formula	space group	case	functional	result
K2MgGeS4	I-42m	-	DFT-r2SCAN	volume 24 Å³/atom
Zn2Mg2SeTe3	R3m	-2% uniaxial strain along [11-20]	DFT-HSE06	calculated band gap 2.3 eV